crystal, system, theory, remark, d(H–N) of the reacting pair at the TS [Å], d(Hf–O) of the reacting pair at the TS [Å], d(O–H) of the reacting pair at the TS [Å], d(Hf–N) of the reacting pair at the TS [Å]
amorphous HfO2 with 6.7 OH/nm², "reaction O-H* + Hf(NMe2)4 → O-Hf(NMe2)3* + HNMe2 (Hf(NMe2)4 = tetrakis(dimethylamido)hafnium) at a full inhibitor layer of imidazole (bound by imidazole + OH* → C3H3N2* + H2O; 3.3 per nm²), 1.19 nm² cell", r2SCAN+rVV10, one patch of a glass that a learned potential made, 1.48, 3.96, 1.11, 2.13